At the HSE level, Sn on In's site near the interface of amorphous Al2O3 on amorphous In3GaZn2O8 (6.6 Å into the amorphous In3GaZn2O8 from interface 1) (remark: one site in one model; shallow levels aren't counted) shows a thermodynamically stable charge state for all Fermi levels in the gap of amorphous In3GaZn2O8 of 1 e.

According to HSE, W on In's site near the interface of amorphous HfO2 on amorphous In3GaZn2O8 (6.6 Å into the amorphous In3GaZn2O8 from interface 1) (remark: one site in one model; shallow levels aren't counted) has a thermodynamically stable charge state for all Fermi levels in the gap of amorphous In3GaZn2O8 of 3 e.